Computed values

formula; space group; functional; remark; total magnetic moment per atom [μB per atom]
V6GeSn5; P3m1; r²SCAN; doubtful; 0.07